ordered Mg0.5Hg0.25Zn0.25S (I-42m, #121) / GGA-PBEsol (remark: without LO-TO splitting) / highest Γ-point phonon frequency: 346 cm^-1
α-diarsenic triselenide, Si substituting for As (Si(As)) (site 2 of 2), 1 in every 16 substituted / rVV10 (remark: doubtful: this method may have relaxed the cell to another structure than the given one) / substitution energy: 0.54 eV
MnNb2Ta2(001) surface (I4/mmm, #139), 8.1 Å slab / r2SCAN meta-GGA / work function: 4.10 eV
Nb2RuTe4 (C2/m) / HSE06 hybrid DFT (remark: doubtful: it includes the strain energy of another functional's geometry) / formation enthalpy: -0.49 eV atom⁻¹
IrLa6Te2 (P31m, #157), neutral missing Te atom (v(Te)), 27 atoms per supercell / GGA-PBEsol / density of states within about 0.4 eV of the Fermi energy: 1.106 states/eV per atom
La2NiAl4Ge2 (I4/mmm), (100) surface, 4.2 Å film / HSE06 hybrid DFT / calculated E_g: 0.00 eV
TeP2O6F2 (P-3) / r2SCAN+D3(BJ) / electron effective mass: 1.18 m0
InMgScZn(110) surface (F-43m, #216), 12.0 Å slab / r2SCAN meta-GGA / calculated E_g: 0.00 eV